DFT results

## Ga$_{5}$NP$_{3}$As (Imm2)
r2SCAN results
density: 4.728 g/cm³
mean distance to the nearest neighbour: 2.271 Å
lattice constant a: 3.766 Å
lattice constant b: 3.766 Å
lattice constant c: 26.27 Å
mean distance from the Ga site to its 4 nearest neighbours: 2.302 Å

## Al2TeO6 (Cmmm)
PBE results
density: 5.065 g/cm³
mean distance to the nearest neighbour: 1.893 Å
lattice constant a: 6.253 Å
lattice constant b: 6.520 Å
lattice constant c: 8.929 Å

## Au3Cu (Pm-3m), +1.5% biaxial strain in the (001) plane
PBE results
density: 16.30 g/cm³
mean distance to the nearest neighbour: 2.850 Å
shortest distance from Cu to its first shell of neighbours: 2.850 Å
longest distance from Cu to its first shell of neighbours: 2.903 Å
strain normal to the (001) plane: -2.235 %

## Ga$_{3}$AsSb$_{2}$ (I$\bar{4}$m2)
LDA results
density: 5.649 g/cm³
mean distance to the nearest neighbour: 2.542 Å
lattice constant a: 4.189 Å
lattice constant c: 17.68 Å
mean distance from the Ga site to its 4 nearest neighbours: 2.562 Å

## LiGaO$_{2}$ (lithium gallium oxide) (P4/mmm)
LDA results
density: 5.651 g/cm³
mean distance to the nearest neighbour: 1.885 Å
lattice constant a: 2.911 Å
lattice constant c: 3.769 Å
shortest distance from Ga to another atom: 1.885 Å
lab value: LiGaO2 (orthorhombic, class 2mm, Pna21): density = 4.19 g/cm³

## TiReFeRh (P4mm)
LDA results
density: 12.42 g/cm³
mean distance to the nearest neighbour: 2.490 Å
lattice constant a: 2.904 Å
lattice constant c: 6.228 Å
mean distance from the Rh site to its 14 nearest neighbours: 2.777 Å

## Sr2SnTiO6 (I4/m)
PBE results
density: 5.601 g/cm³
mean distance to the nearest neighbour: 2.117 Å
lattice constant a: 5.655 Å
lattice constant c: 8.117 Å
mean distance from the Sn site to its 6 nearest neighbours: 2.078 Å

## NaHg2 (Fd-3m)
PBEsol results
density: 9.336 g/cm³
mean distance to the nearest neighbour: 3.160 Å
lattice constant a: 8.451 Å
mean distance from the Hg site to its 6 nearest neighbours: 2.988 Å
lab value: NaHg2 (modified AlB2 type, P6/mmm): density = 9.96 g/cm³ (X-ray density from lattice parameters)

## Zn$_{3}$SiSe (P3m1)
r2SCAN results
density: 4.940 g/cm³
mean distance to the nearest neighbour: 2.443 Å
lattice constant a: 4.047 Å
lattice constant c: 7.185 Å
mean distance from the Zn site to its first shell of neighbours: 2.966 Å

## VFeP (F$\bar{4}$3m)
r2SCAN results
density: 6.135 g/cm³
mean distance to the nearest neighbour: 2.296 Å
lattice constant a: 5.303 Å
mean distance from the P site to its 4 nearest neighbours: 2.296 Å

## dhcp lanthanum metal (P6$_{3}$/mmc)
PBEsol results
density: 6.739 g/cm³
mean distance to the nearest neighbour: 3.617 Å
lattice constant a: 3.672 Å
lattice constant c: 11.72 Å
mean distance from the La site to its 12 nearest neighbours: 3.645 Å
lab value: density = 6.15 g/cm³ (at STP), a = 3.77 Å (hcp)

## InB$_{2}$N$_{3}$ (P$\bar{6}$m2)
r2SCAN+D3(BJ) results
density: 4.242 g/cm³
mean distance to the nearest neighbour: 1.770 Å
lattice constant a: 2.599 Å
lattice constant c: 23.88 Å
mean distance from the In site to its 3 nearest neighbours: 2.308 Å

## CoCu (R-3m)
PBEsol results
density: 9.291 g/cm³
mean distance to the nearest neighbour: 2.465 Å
lattice constant a: 2.465 Å
lattice constant c: 12.48 Å
shortest distance from Cu to another atom: 2.465 Å

## 2H-tungsten telluride
rVV10 results
density: 9.170 g/cm³
mean distance to the nearest neighbour: 2.766 Å
lattice constant a: 3.594 Å
lattice constant c: 14.22 Å
mean distance from the Te site to its 3 nearest neighbours: 2.766 Å
lab value: WTe2 (Pmn21): density = 9.43 g/cm³

## zinc-blende CdS (F-43m)
PBE results
density: 4.597 g/cm³
mean distance to the nearest neighbour: 2.569 Å
lattice constant a: 5.932 Å
mean distance from the S site to its 4 nearest neighbours: 2.569 Å
lab value: density = 4.82 g/cm³ (cubic), a = 5.832 Å (cubic, 300 K)

## Ta2RuN3 (P-62m)
PBE results
density: 12.47 g/cm³
mean distance to the nearest neighbour: 2.074 Å
lattice constant a: 5.174 Å
lattice constant c: 2.900 Å
mean distance from the Ru site to its 3 nearest neighbours: 2.035 Å

## CaCd$_{2}$ZnO$_{4}$ (Amm2)
PBEsol results
density: 5.352 g/cm³
mean distance to the nearest neighbour: 2.077 Å
lattice constant a: 3.516 Å
lattice constant b: 7.074 Å
lattice constant c: 9.836 Å
mean distance from the Ca site to its 4 nearest neighbours: 2.187 Å

## Mg$_{2}$STe (R$\bar{3}$m)
PBE results
density: 3.916 g/cm³
mean distance to the nearest neighbour: 2.759 Å
lattice constant a: 3.963 Å
lattice constant c: 19.48 Å
mean distance from the Mg site to its 6 nearest neighbours: 2.809 Å

## P2Pb2O7 (Fd-3m)
r2SCAN results
density: 7.899 g/cm³
mean distance to the nearest neighbour: 1.939 Å
lattice constant a: 9.965 Å
mean distance from the P site to its 6 nearest neighbours: 1.857 Å
lab value: P2Pb2O7 (P-1): density = 6.52 g/cm³

## InBi$_{2}$Ga$_{3}$N$_{6}$ (P31m)
PBEsol results
density: 7.775 g/cm³
mean distance to the nearest neighbour: 2.036 Å
lattice constant a: 5.804 Å
lattice constant c: 6.048 Å
mean distance from the Bi site to its 4 nearest neighbours: 2.350 Å

## PtNi$_{3}$Si$_{4}$ (Pm)
PBEsol results
density: 7.953 g/cm³
mean distance to the nearest neighbour: 2.301 Å
lattice constant a: 5.249 Å
lattice constant b: 3.386 Å
lattice constant c: 5.680 Å
β of the conventional cell: 90.25 °

## ScBi$_{2}$AlO$_{6}$ (R3)
PBE results
density: 7.628 g/cm³
mean distance to the nearest neighbour: 2.036 Å
lattice constant a: 5.604 Å
lattice constant c: 14.07 Å
mean distance from the Bi site to its 6 nearest neighbours: 2.427 Å

## MgZnSi$_{2}$O$_{6}$ (Cm)
r2SCAN results
density: 4.134 g/cm³
mean distance to the nearest neighbour: 1.730 Å
lattice constant a: 11.59 Å
lattice constant b: 2.806 Å
lattice constant c: 6.354 Å
β of the conventional cell: 109.9 °

## CaCuSe$_{2}$ (P4/mmm)
PBE results
density: 4.643 g/cm³
mean distance to the nearest neighbour: 2.608 Å
lattice constant a: 4.866 Å
lattice constant c: 3.950 Å
mean distance from the Se site to its 2 nearest neighbours: 2.433 Å